An O atom (bonded to 1 In, 1 Ga and 1 Zn; 2.89 Å from the defect) at an O vacancy (charge 0; the missing O was bonded to 1 In and 3 Zn; nearest metals Zn at 1.5 Å, Zn at 1.6 Å, Zn at 1.6 Å, In at 2.4 Å and Zn at 3.6 Å) in amorphous indium gallium zinc oxide with an atomic ratio of In:Ga:Zn = 1:1:4 was studied in HSE06 on r2SCAN geometries (remark: such values missed their lab check; a learned potential made the glass), where its ¹⁷O QCC (C_Q) equals 4.77 MHz. Within RPBE//r2SCAN+rVV10, the reaction N-Ga(NMe2)2* + NH3 → N-Ga(NH2)(NMe2)* + HNMe2 (co-reactant's ligand exchange; following N-H* + Ga(NMe2)3 → N-Ga(NMe2)2* + HNMe2; the grafted Ga is bonded to one NH and one NH2 of the surface) on GaN(10$\bar{1}$0) with NH$_{2}$ and H coadsorbed on all surface Ga and N sites, respectively (one per site) (0.99 nm² supercell) (remark: r2SCAN+rVV10 missed its lab check on barriers; a higher saddle may lie on the way) is found to have a ΔE‡, largest minimum-to-saddle rise of 0.63 eV, a transition-state energy relative to the separated reactants of 0.45 eV and a reverse activation barrier, highest minimum-to-saddle-point rise of 0.37 eV.